r2SCAN on HSE06 geometries gives interstitial silicon in beta-Si3N4 (charge -1, spin 1/2, about Cs symmetry, nucleus: Si with 4 N at 1.83 to 1.84 Å and 1 Si at 2.28 Å, 2.28 Å from the atom with the most spin) a Voronoi spin population of the atom of -0.004 electrons.
HSE06-D3(BJ)//r2SCAN+rVV10 gives the reaction N-H* + HfCpCl3 → N-HfCl3* + CpH (HfCpCl3 = trichloro(cyclopentadienyl)hafnium) on AlN(0001) with 3/4 ML NH2 and 1/4 ML NH3 on the top-layer Al atoms (supercell area of 1.00 nm²) (remark: r2SCAN+rVV10 missed its lab check on barriers; the polar slab has an unscreened field; the saddle may be that of another motion) an activation barrier from the adsorbed state of 1.45 eV and an apparent activation energy relative to the separated reactants of 0.72 eV.